Compound  Symmetry  Functional  Computed electronic band gap [eV]
Li₂AgNaH₈N₄  #5  revPBE  2.41